| crystal | space group | system | theory | average volume per atom [Å³/atom] |
|---|---|---|---|---|
| FeZnPb2O6 | R3 | -1.5% uniaxial strain along [0001] | DFT-PBEsol | 12.3 |